Relaxed structures from a DFT study of Ta(CH3O)5(NH) adsorbed on N-terminated ε-TaN(10-11)

They can include metastable forms and reference structures, such as a clean host or a free molecule. Learned potentials proposed many of the starting structures, and made any amorphous part.

A slab (C5H16N85O5Ta85), relaxed in rev-vdW-DF2 with the first 98 atoms held:
196
Lattice="14.9646 0 0 -5.2147 13.088 0 0 0 27.5" pbc="T T F"
N 11.251 1.442 6
N 1.955 3.312 6
N 7.623 5.182 6
N -1.673 7.051 6
N 3.996 8.921 6
N 9.664 10.791 6
N 0.368 12.661 6
Ta 7.607 0.112 6.553
Ta 13.276 1.981 6.553
Ta 3.98 3.851 6.553
Ta 9.648 5.721 6.553
Ta 0.352 7.59 6.553
Ta 6.02 9.46 6.553
Ta -3.276 11.33 6.553
N 3.023 0.073 6.961
Ta 1.599 1.541 6.961
N 8.692 1.943 6.961
Ta 7.267 3.411 6.961
N -0.604 3.812 6.961
Ta -2.029 5.281 6.961
N 5.064 5.682 6.961
Ta 3.64 7.15 6.961
N 10.732 7.552 6.961
Ta 9.308 9.02 6.961
N 1.436 9.422 6.961
Ta 0.012 10.89 6.961
N 7.105 11.291 6.961
Ta 5.68 12.76 6.961
Ta 4.886 1.101 7.369
Ta 10.555 2.971 7.369
Ta 1.259 4.841 7.369
Ta 6.927 6.711 7.369
Ta -2.369 8.58 7.369
Ta 3.3 10.45 7.369
Ta 8.968 12.32 7.369
N -0.182 1.239 7.922
N 5.487 3.109 7.922
N 11.155 4.979 7.922
N 1.859 6.848 7.922
N 7.527 8.718 7.922
N -1.769 10.588 7.922
N 3.9 12.457 7.922
N 6.716 0.673 8.447
N 12.385 2.542 8.447
N 3.089 4.412 8.447
N 8.757 6.282 8.447
N -0.539 8.151 8.447
N 5.129 10.021 8.447
N -4.167 11.891 8.447
Ta 8.741 1.212 9
Ta -0.555 3.081 9
Ta 5.113 4.951 9
Ta 10.782 6.821 9
Ta 1.486 8.69 9
Ta 7.154 10.56 9
Ta -2.142 12.43 9
Ta 12.029 0.772 9.408
N 4.157 1.173 9.408
Ta 2.733 2.641 9.408
N 9.826 3.043 9.408
Ta 8.401 4.511 9.408
N 0.529 4.912 9.408
Ta -0.895 6.381 9.408
N 6.198 6.782 9.408
Ta 4.773 8.251 9.408
N -3.098 8.652 9.408
Ta 10.442 10.12 9.408
N 2.57 10.521 9.408
Ta 1.146 11.99 9.408
N 8.239 12.391 9.408
Ta 0.352 0.332 9.816
Ta 6.02 2.201 9.816
Ta 11.689 4.071 9.816
Ta 2.393 5.941 9.816
Ta 8.061 7.811 9.816
Ta -1.235 9.68 9.816
Ta 4.433 11.55 9.816
N 10.248 0.469 10.369
N 0.952 2.339 10.369
N 6.62 4.209 10.369
N 12.289 6.078 10.369
N 2.993 7.948 10.369
N 8.661 9.818 10.369
N -0.635 11.688 10.369
N 7.85 1.772 10.894
N -1.446 3.642 10.894
N 4.223 5.512 10.894
N 9.891 7.382 10.894
N 0.595 9.251 10.894
N 6.263 11.121 10.894
N -3.033 12.991 10.894
Ta 4.206 0.442 11.447
Ta 9.875 2.312 11.447
Ta 0.579 4.181 11.447
Ta 6.247 6.051 11.447
Ta -3.049 7.921 11.447
Ta 2.619 9.79 11.447
Ta 8.288 11.66 11.447
Ta 9.547 5.611 11.843
Ta 0.26 7.472 11.84
Ta 5.914 9.347 11.844
Ta 2.3 13.084 11.849
N 14.593 0.392 11.857
Ta 13.181 1.867 11.854
N 5.29 2.264 11.854
Ta 3.88 3.737 11.852
N 10.964 4.146 11.857
N 1.67 5.997 11.853
N 7.338 7.887 11.852
N -1.972 9.744 11.858
Ta -3.386 11.213 11.865
N 3.71 11.612 11.857
Ta 1.482 1.431 12.262
Ta 7.149 3.294 12.26
Ta 12.834 5.185 12.27
Ta 3.532 7.033 12.259
Ta 9.206 8.924 12.291
Ta -0.1 10.781 12.258
Ta 5.569 12.647 12.265
N 11.389 1.575 12.792
N 2.094 3.442 12.794
N 7.76 5.306 12.78
N -1.514 7.182 12.813
N 4.131 9.051 12.792
N 9.793 10.907 12.822
N 0.515 12.802 12.787
N 3.298 0.968 13.323
N 8.97 2.833 13.328
N 5.35 6.569 13.328
N 1.721 10.33 13.322
N 7.382 12.184 13.331
N -0.32 4.711 13.374
N 11.007 8.421 13.429
Ta 5.376 1.608 13.928
Ta 11.047 3.474 13.917
Ta 1.761 5.329 13.931
Ta 7.41 7.22 13.92
Ta -1.829 9.048 13.942
Ta 3.782 10.951 13.935
Ta 9.466 12.795 13.931
Ta 1.368 8.507 14.222
Ta -2.331 12.274 14.236
Ta 8.564 1.035 14.267
N 0.768 1.544 14.318
Ta -0.735 2.892 14.267
N 6.416 3.418 14.323
Ta 4.923 4.776 14.271
N 12.107 5.263 14.278
N 2.835 7.122 14.32
N 8.415 9.04 14.29
Ta 6.945 10.391 14.258
N -0.814 10.928 14.287
N 4.842 12.77 14.323
Ta 10.633 6.628 14.441
Ta 11.95 0.741 14.593
Ta 2.656 2.6 14.595
Ta 8.284 4.471 14.583
Ta 4.689 8.217 14.591
Ta 1.067 11.973 14.592
Ta -0.985 6.322 14.71
Ta 10.333 10.009 14.764
N 8.729 6.279 15.142
N -0.321 8.194 15.094
N -4.07 11.931 15.131
N 6.806 0.701 15.157
N 12.476 2.561 15.155
N 3.177 4.425 15.163
N 5.204 10.04 15.166
N -2.741 9.596 15.735
H -2.378 10.41 16.246
O 10.884 6.348 16.529
O 10.097 9.036 16.667
O -1.514 6.388 16.754
H 8.419 7.812 16.897
Ta -2.939 7.989 16.999
H -0.383 10.257 16.962
H 11.449 4.425 17.057
H 9.686 4.762 17.092
H 8.167 9.566 17.216
C 10.686 5.178 17.311
C 8.863 8.72 17.331
H -0.161 5.101 17.653
H 0.323 6.829 17.671
C -0.525 6.132 17.771
C -0.441 9.732 17.935
O -1.559 8.885 18
H 0.489 9.151 18.052
H 10.74 5.45 18.374
H 9.068 8.549 18.395
H -0.496 10.474 18.749
H -0.989 6.256 18.76
O 11.291 7.634 18.764
H 10.768 9.357 19.816
C 11.339 8.418 19.937
H -2.583 8.681 20.181
H 10.898 7.846 20.768

A slab (C5H16N85O5Ta85), relaxed in rev-vdW-DF2 with the first 98 atoms held:
196
Lattice="14.9646 0 0 -5.2147 13.088 0 0 0 27.5" pbc="T T F"
N 11.251 1.442 6
N 1.955 3.312 6
N 7.623 5.182 6
N -1.673 7.051 6
N 3.996 8.921 6
N 9.664 10.791 6
N 0.368 12.661 6
Ta 7.607 0.112 6.553
Ta 13.276 1.981 6.553
Ta 3.98 3.851 6.553
Ta 9.648 5.721 6.553
Ta 0.352 7.59 6.553
Ta 6.02 9.46 6.553
Ta -3.276 11.33 6.553
N 3.023 0.073 6.961
Ta 1.599 1.541 6.961
N 8.692 1.943 6.961
Ta 7.267 3.411 6.961
N -0.604 3.812 6.961
Ta -2.029 5.281 6.961
N 5.064 5.682 6.961
Ta 3.64 7.15 6.961
N 10.732 7.552 6.961
Ta 9.308 9.02 6.961
N 1.436 9.422 6.961
Ta 0.012 10.89 6.961
N 7.105 11.291 6.961
Ta 5.68 12.76 6.961
Ta 4.886 1.101 7.369
Ta 10.555 2.971 7.369
Ta 1.259 4.841 7.369
Ta 6.927 6.711 7.369
Ta -2.369 8.58 7.369
Ta 3.3 10.45 7.369
Ta 8.968 12.32 7.369
N -0.182 1.239 7.922
N 5.487 3.109 7.922
N 11.155 4.979 7.922
N 1.859 6.848 7.922
N 7.527 8.718 7.922
N -1.769 10.588 7.922
N 3.9 12.457 7.922
N 6.716 0.673 8.447
N 12.385 2.542 8.447
N 3.089 4.412 8.447
N 8.757 6.282 8.447
N -0.539 8.151 8.447
N 5.129 10.021 8.447
N -4.167 11.891 8.447
Ta 8.741 1.212 9
Ta -0.555 3.081 9
Ta 5.113 4.951 9
Ta 10.782 6.821 9
Ta 1.486 8.69 9
Ta 7.154 10.56 9
Ta -2.142 12.43 9
Ta 12.029 0.772 9.408
N 4.157 1.173 9.408
Ta 2.733 2.641 9.408
N 9.826 3.043 9.408
Ta 8.401 4.511 9.408
N 0.529 4.912 9.408
Ta -0.895 6.381 9.408
N 6.198 6.782 9.408
Ta 4.773 8.251 9.408
N -3.098 8.652 9.408
Ta 10.442 10.12 9.408
N 2.57 10.521 9.408
Ta 1.146 11.99 9.408
N 8.239 12.391 9.408
Ta 0.352 0.332 9.816
Ta 6.02 2.201 9.816
Ta 11.689 4.071 9.816
Ta 2.393 5.941 9.816
Ta 8.061 7.811 9.816
Ta -1.235 9.68 9.816
Ta 4.433 11.55 9.816
N 10.248 0.469 10.369
N 0.952 2.339 10.369
N 6.62 4.209 10.369
N 12.289 6.078 10.369
N 2.993 7.948 10.369
N 8.661 9.818 10.369
N -0.635 11.688 10.369
N 7.85 1.772 10.894
N -1.446 3.642 10.894
N 4.223 5.512 10.894
N 9.891 7.382 10.894
N 0.595 9.251 10.894
N 6.263 11.121 10.894
N -3.033 12.991 10.894
Ta 4.206 0.442 11.447
Ta 9.875 2.312 11.447
Ta 0.579 4.181 11.447
Ta 6.247 6.051 11.447
Ta -3.049 7.921 11.447
Ta 2.619 9.79 11.447
Ta 8.288 11.66 11.447
Ta 13.183 1.866 11.849
Ta 0.252 7.48 11.844
Ta 5.928 9.342 11.84
Ta -3.382 11.217 11.844
N 14.593 0.394 11.857
N 5.297 2.261 11.857
Ta 3.885 3.737 11.854
N 10.958 4.134 11.854
Ta 9.549 5.606 11.852
N 1.668 6.016 11.857
N 7.338 7.867 11.853
N -1.958 9.756 11.852
N 3.696 11.614 11.858
Ta 2.282 13.083 11.865
Ta 1.488 1.429 12.265
Ta 7.15 3.3 12.262
Ta 12.817 5.164 12.26
Ta 3.538 7.054 12.27
Ta 9.201 8.902 12.259
Ta -0.09 10.793 12.291
Ta 5.569 12.65 12.258
N 11.398 1.584 12.787
N 2.093 3.444 12.792
N 7.763 5.311 12.794
N -1.536 7.175 12.78
N 4.154 9.052 12.813
N 9.799 10.92 12.792
N 0.497 12.777 12.822
N 3.3 0.966 13.331
N 8.967 2.838 13.323
N -0.326 4.703 13.329
N 11.018 8.438 13.328
N 7.39 12.2 13.322
N 5.349 6.581 13.374
N 1.711 10.29 13.429
Ta 5.384 1.577 13.931
Ta 11.044 3.478 13.929
Ta 1.751 5.344 13.917
Ta 7.429 7.199 13.931
Ta -1.885 9.09 13.92
Ta 3.839 10.917 13.942
Ta 9.45 12.821 13.935
Ta 8.552 1.056 14.236
Ta 7.036 10.377 14.222
N 0.76 1.552 14.324
Ta -0.733 2.905 14.267
N 6.436 3.413 14.318
Ta 4.934 4.762 14.267
N 12.085 5.288 14.323
Ta 10.592 6.646 14.271
N 2.811 7.132 14.278
N 8.504 8.992 14.32
N -0.881 10.91 14.291
Ta -2.351 12.261 14.258
N 4.855 12.798 14.287
Ta 1.337 8.497 14.441
Ta 11.95 0.755 14.592
Ta 2.653 2.611 14.593
Ta 8.325 4.47 14.595
Ta -1.012 6.341 14.584
Ta 10.357 10.086 14.591
Ta 4.684 8.192 14.709
Ta 1.037 11.879 14.764
N 6.813 0.713 15.131
N -0.566 8.149 15.142
N 5.348 10.064 15.095
N 12.475 2.57 15.157
N 3.179 4.431 15.155
N 8.845 6.295 15.163
N -4.092 11.909 15.166
N 2.927 11.466 15.735
H 3.29 12.28 16.246
O 1.591 8.217 16.529
O 0.801 10.904 16.666
O 4.157 8.259 16.754
H -0.873 9.674 16.9
Ta 2.731 9.859 17
H 5.293 12.12 16.959
H 2.156 6.292 17.052
H 0.393 6.632 17.097
H -1.132 11.429 17.209
C 1.395 7.045 17.311
C -0.433 10.587 17.329
H 5.521 6.981 17.648
H 5.993 8.713 17.665
C 5.151 8.01 17.768
C 5.225 11.607 17.938
O 4.11 10.757 18.001
H 6.156 11.031 18.075
H 1.456 7.317 18.374
H -0.229 10.424 18.395
H 5.157 12.361 18.741
H 4.689 8.129 18.759
O 1.996 9.503 18.765
H 1.496 11.238 19.809
C 2.044 10.288 19.938
H 3.089 10.529 20.196
H 1.58 9.726 20.764

A slab (C5H16N85O5Ta85), relaxed in rev-vdW-DF2 with the first 98 atoms held:
196
Lattice="14.9646 0 0 -5.2147 13.088 0 0 0 27.5" pbc="T T F"
N 11.251 1.442 6
N 1.955 3.312 6
N 7.623 5.182 6
N -1.673 7.051 6
N 3.996 8.921 6
N 9.664 10.791 6
N 0.368 12.661 6
Ta 7.607 0.112 6.553
Ta 13.276 1.981 6.553
Ta 3.98 3.851 6.553
Ta 9.648 5.721 6.553
Ta 0.352 7.59 6.553
Ta 6.02 9.46 6.553
Ta -3.276 11.33 6.553
N 3.023 0.073 6.961
Ta 1.599 1.541 6.961
N 8.692 1.943 6.961
Ta 7.267 3.411 6.961
N -0.604 3.812 6.961
Ta -2.029 5.281 6.961
N 5.064 5.682 6.961
Ta 3.64 7.15 6.961
N 10.732 7.552 6.961
Ta 9.308 9.02 6.961
N 1.436 9.422 6.961
Ta 0.012 10.89 6.961
N 7.105 11.291 6.961
Ta 5.68 12.76 6.961
Ta 4.886 1.101 7.369
Ta 10.555 2.971 7.369
Ta 1.259 4.841 7.369
Ta 6.927 6.711 7.369
Ta -2.369 8.58 7.369
Ta 3.3 10.45 7.369
Ta 8.968 12.32 7.369
N -0.182 1.239 7.922
N 5.487 3.109 7.922
N 11.155 4.979 7.922
N 1.859 6.848 7.922
N 7.527 8.718 7.922
N -1.769 10.588 7.922
N 3.9 12.457 7.922
N 6.716 0.673 8.447
N 12.385 2.542 8.447
N 3.089 4.412 8.447
N 8.757 6.282 8.447
N -0.539 8.151 8.447
N 5.129 10.021 8.447
N -4.167 11.891 8.447
Ta 8.741 1.212 9
Ta -0.555 3.081 9
Ta 5.113 4.951 9
Ta 10.782 6.821 9
Ta 1.486 8.69 9
Ta 7.154 10.56 9
Ta -2.142 12.43 9
Ta 12.029 0.772 9.408
N 4.157 1.173 9.408
Ta 2.733 2.641 9.408
N 9.826 3.043 9.408
Ta 8.401 4.511 9.408
N 0.529 4.912 9.408
Ta -0.895 6.381 9.408
N 6.198 6.782 9.408
Ta 4.773 8.251 9.408
N -3.098 8.652 9.408
Ta 10.442 10.12 9.408
N 2.57 10.521 9.408
Ta 1.146 11.99 9.408
N 8.239 12.391 9.408
Ta 0.352 0.332 9.816
Ta 6.02 2.201 9.816
Ta 11.689 4.071 9.816
Ta 2.393 5.941 9.816
Ta 8.061 7.811 9.816
Ta -1.235 9.68 9.816
Ta 4.433 11.55 9.816
N 10.248 0.469 10.369
N 0.952 2.339 10.369
N 6.62 4.209 10.369
N 12.289 6.078 10.369
N 2.993 7.948 10.369
N 8.661 9.818 10.369
N -0.635 11.688 10.369
N 7.85 1.772 10.894
N -1.446 3.642 10.894
N 4.223 5.512 10.894
N 9.891 7.382 10.894
N 0.595 9.251 10.894
N 6.263 11.121 10.894
N -3.033 12.991 10.894
Ta 4.206 0.442 11.447
Ta 9.875 2.312 11.447
Ta 0.579 4.181 11.447
Ta 6.247 6.051 11.447
Ta -3.049 7.921 11.447
Ta 2.619 9.79 11.447
Ta 8.288 11.66 11.447
Ta 13.182 1.865 11.849
Ta 0.253 7.481 11.844
Ta 5.928 9.342 11.84
Ta -3.383 11.217 11.843
N 14.593 0.394 11.857
N 5.296 2.262 11.857
Ta 3.884 3.737 11.854
N 10.959 4.133 11.854
Ta 9.55 5.606 11.851
N 1.668 6.015 11.857
N 7.338 7.868 11.852
N -1.958 9.758 11.852
N 3.696 11.613 11.859
Ta 2.282 13.083 11.866
Ta 1.487 1.429 12.265
Ta 7.151 3.301 12.262
Ta 12.818 5.164 12.26
Ta 3.538 7.052 12.268
Ta 9.2 8.903 12.259
Ta -0.09 10.794 12.291
Ta 5.568 12.649 12.259
N 11.398 1.583 12.787
N 2.093 3.445 12.792
N 7.764 5.312 12.794
N -1.535 7.177 12.779
N 4.152 9.049 12.807
N 9.798 10.921 12.792
N 0.497 12.779 12.82
N 3.301 0.967 13.332
N 8.967 2.837 13.323
N -0.326 4.703 13.329
N 11.018 8.439 13.328
N 7.388 12.198 13.324
N 5.352 6.582 13.369
N 1.709 10.284 13.439
Ta 5.385 1.58 13.93
Ta 11.045 3.477 13.929
Ta 1.749 5.344 13.922
Ta 7.434 7.199 13.93
Ta -1.888 9.093 13.919
Ta 3.833 10.912 13.939
Ta 9.448 12.821 13.934
Ta 8.554 1.055 14.238
Ta 7.026 10.376 14.225
N 0.759 1.552 14.324
Ta -0.733 2.905 14.268
N 6.436 3.417 14.317
Ta 4.933 4.764 14.264
N 12.087 5.287 14.323
Ta 10.595 6.645 14.27
N 2.817 7.127 14.281
N 8.499 8.997 14.32
N -0.884 10.916 14.286
Ta -2.355 12.262 14.257
N 4.854 12.794 14.291
Ta 1.339 8.49 14.456
Ta 11.948 0.753 14.593
Ta 2.654 2.612 14.594
Ta 8.326 4.47 14.595
Ta -1.01 6.342 14.58
Ta 10.357 10.086 14.591
Ta 4.686 8.185 14.705
Ta 1.04 11.885 14.768
N 6.814 0.718 15.132
N -0.569 8.155 15.139
N 5.33 10.058 15.093
N 12.475 2.569 15.157
N 3.178 4.432 15.159
N 8.848 6.295 15.162
N -4.095 11.909 15.167
N 2.92 11.451 15.733
H 3.352 12.225 16.254
O 1.586 8.217 16.561
O 0.797 10.908 16.64
O 4.208 8.236 16.75
H -1.021 9.881 16.776
H 0.909 6.318 17.032
Ta 2.786 9.835 17.002
H 3.421 6.346 17.22
C -0.442 10.648 17.313
H -1.029 11.58 17.364
C 0.891 7.338 17.455
H 5.155 6.603 17.594
C 4.158 7.07 17.596
H -0.151 7.669 17.572
H 6.165 11.388 17.757
H 6.033 9.613 17.918
O 4.25 10.645 17.912
H -0.224 10.29 18.328
C 5.609 10.574 18.254
H 1.387 7.352 18.432
H 3.897 7.379 18.621
O 1.982 9.584 18.756
H 5.731 10.67 19.345
H 1.485 11.379 19.695
C 2.047 10.445 19.875
H 3.093 10.714 20.103
H 1.603 9.934 20.744

A slab (C5H16N85O5Ta85), relaxed in rev-vdW-DF2 with the first 98 atoms held:
196
Lattice="14.9646 0 0 -5.2147 13.088 0 0 0 27.5" pbc="T T F"
N 11.251 1.442 6
N 1.955 3.312 6
N 7.623 5.182 6
N -1.673 7.051 6
N 3.996 8.921 6
N 9.664 10.791 6
N 0.368 12.661 6
Ta 7.607 0.112 6.553
Ta 13.276 1.981 6.553
Ta 3.98 3.851 6.553
Ta 9.648 5.721 6.553
Ta 0.352 7.59 6.553
Ta 6.02 9.46 6.553
Ta -3.276 11.33 6.553
N 3.023 0.073 6.961
Ta 1.599 1.541 6.961
N 8.692 1.943 6.961
Ta 7.267 3.411 6.961
N -0.604 3.812 6.961
Ta -2.029 5.281 6.961
N 5.064 5.682 6.961
Ta 3.64 7.15 6.961
N 10.732 7.552 6.961
Ta 9.308 9.02 6.961
N 1.436 9.422 6.961
Ta 0.012 10.89 6.961
N 7.105 11.291 6.961
Ta 5.68 12.76 6.961
Ta 4.886 1.101 7.369
Ta 10.555 2.971 7.369
Ta 1.259 4.841 7.369
Ta 6.927 6.711 7.369
Ta -2.369 8.58 7.369
Ta 3.3 10.45 7.369
Ta 8.968 12.32 7.369
N -0.182 1.239 7.922
N 5.487 3.109 7.922
N 11.155 4.979 7.922
N 1.859 6.848 7.922
N 7.527 8.718 7.922
N -1.769 10.588 7.922
N 3.9 12.457 7.922
N 6.716 0.673 8.447
N 12.385 2.542 8.447
N 3.089 4.412 8.447
N 8.757 6.282 8.447
N -0.539 8.151 8.447
N 5.129 10.021 8.447
N -4.167 11.891 8.447
Ta 8.741 1.212 9
Ta -0.555 3.081 9
Ta 5.113 4.951 9
Ta 10.782 6.821 9
Ta 1.486 8.69 9
Ta 7.154 10.56 9
Ta -2.142 12.43 9
Ta 12.029 0.772 9.408
N 4.157 1.173 9.408
Ta 2.733 2.641 9.408
N 9.826 3.043 9.408
Ta 8.401 4.511 9.408
N 0.529 4.912 9.408
Ta -0.895 6.381 9.408
N 6.198 6.782 9.408
Ta 4.773 8.251 9.408
N -3.098 8.652 9.408
Ta 10.442 10.12 9.408
N 2.57 10.521 9.408
Ta 1.146 11.99 9.408
N 8.239 12.391 9.408
Ta 0.352 0.332 9.816
Ta 6.02 2.201 9.816
Ta 11.689 4.071 9.816
Ta 2.393 5.941 9.816
Ta 8.061 7.811 9.816
Ta -1.235 9.68 9.816
Ta 4.433 11.55 9.816
N 10.248 0.469 10.369
N 0.952 2.339 10.369
N 6.62 4.209 10.369
N 12.289 6.078 10.369
N 2.993 7.948 10.369
N 8.661 9.818 10.369
N -0.635 11.688 10.369
N 7.85 1.772 10.894
N -1.446 3.642 10.894
N 4.223 5.512 10.894
N 9.891 7.382 10.894
N 0.595 9.251 10.894
N 6.263 11.121 10.894
N -3.033 12.991 10.894
Ta 4.206 0.442 11.447
Ta 9.875 2.312 11.447
Ta 0.579 4.181 11.447
Ta 6.247 6.051 11.447
Ta -3.049 7.921 11.447
Ta 2.619 9.79 11.447
Ta 8.288 11.66 11.447
Ta 13.183 1.866 11.849
Ta 0.253 7.48 11.843
Ta 5.928 9.342 11.839
Ta -3.383 11.217 11.843
N 14.593 0.394 11.857
N 5.297 2.262 11.857
Ta 3.884 3.737 11.855
N 10.959 4.133 11.854
Ta 9.549 5.606 11.851
N 1.668 6.015 11.857
N 7.338 7.868 11.852
N -1.958 9.758 11.851
N 3.696 11.613 11.859
Ta 2.282 13.083 11.865
Ta 1.487 1.429 12.265
Ta 7.15 3.301 12.262
Ta 12.817 5.164 12.259
Ta 3.539 7.053 12.269
Ta 9.2 8.903 12.259
Ta -0.09 10.793 12.292
Ta 5.568 12.649 12.259
N 11.398 1.583 12.787
N 2.093 3.445 12.792
N 7.764 5.312 12.794
N -1.536 7.177 12.778
N 4.153 9.05 12.809
N 9.799 10.921 12.792
N 0.497 12.778 12.822
N 3.301 0.967 13.332
N 8.967 2.838 13.323
N -0.326 4.703 13.328
N 11.018 8.439 13.328
N 7.389 12.198 13.324
N 5.352 6.583 13.372
N 1.71 10.283 13.439
Ta 5.385 1.579 13.931
Ta 11.045 3.477 13.929
Ta 1.749 5.345 13.921
Ta 7.433 7.199 13.93
Ta -1.888 9.093 13.918
Ta 3.834 10.915 13.939
Ta 9.449 12.821 13.934
Ta 8.553 1.056 14.236
Ta 7.028 10.375 14.222
N 0.76 1.552 14.324
Ta -0.733 2.905 14.268
N 6.436 3.416 14.317
Ta 4.933 4.764 14.265
N 12.086 5.287 14.323
Ta 10.594 6.645 14.27
N 2.817 7.129 14.28
N 8.5 8.996 14.319
N -0.882 10.915 14.288
Ta -2.354 12.262 14.257
N 4.854 12.795 14.288
Ta 1.338 8.49 14.462
Ta 11.948 0.754 14.593
Ta 2.654 2.612 14.594
Ta 8.325 4.47 14.595
Ta -1.012 6.342 14.58
Ta 10.357 10.086 14.591
Ta 4.684 8.19 14.709
Ta 1.04 11.881 14.767
N 6.814 0.715 15.132
N -0.574 8.155 15.137
N 5.332 10.061 15.09
N 12.475 2.57 15.157
N 3.178 4.432 15.159
N 8.847 6.295 15.162
N -4.094 11.909 15.167
N 2.93 11.457 15.738
H 3.31 12.259 16.254
O 1.573 8.197 16.553
O 0.801 10.908 16.656
O 4.2 8.273 16.75
H -1.008 9.867 16.779
H 0.925 6.283 17.003
Ta 2.757 9.845 17.003
H 5.42 12.077 17.096
H 3.488 6.374 17.292
C -0.442 10.64 17.32
C 0.892 7.299 17.434
H -1.034 11.567 17.364
H 5.219 6.704 17.633
C 4.206 7.135 17.634
H -0.157 7.612 17.556
H 6.169 10.633 17.826
O 4.119 10.74 18.012
C 5.367 11.379 17.955
H -0.229 10.284 18.337
H 1.386 7.311 18.413
H 3.949 7.468 18.651
O 1.974 9.526 18.754
H 5.537 11.939 18.889
H 1.461 11.312 19.703
C 1.99 10.361 19.894
H 3.028 10.598 20.181
H 1.485 9.841 20.723
